* Ba$_2$CdGa$_6$Mg (C222): MS2 (remark: doubtful: it includes the strain energy of another functional's geometry) formation energy -0.4 eV/atom
* CuGaNi (Amm2): r2SCAN+rVV10 formation energy -0.1 eV/atom
* ordered Sn$_{0.2}$Ge$_{0.4}$Si$_{0.4}$ (Imm2): r2SCAN formation energy 0.1 eV/atom
* Ti$_2$V (P$\bar{3}$m1): r2SCAN formation energy 0.1 eV/atom
* NSiZr$_2$ (R$\bar{3}$m): r2SCAN formation energy -1.2 eV/atom
* ErSc3In2N6 (P3m1): r2SCAN formation energy -1.5 eV/atom
* AuCoS$_2$ (P6$_3$/mmc): HSE06 formation energy -0.5 eV/atom
* NbSiTi (P4/nmm): LDA formation energy -0.6 eV/atom
* KIn3F4 (Pm): PBEsol formation energy -1.9 eV/atom
* ScAlSi2O7 (C2): r2SCAN formation energy -3.3 eV/atom
* ordered Zn$_{0.75}$Cd$_{0.25}$O (Pm$\bar{3}$m): LDA formation energy -1.4 eV/atom
* GeIrMoSi (P4mm): RPA@r2SCAN formation energy -0.1 eV/atom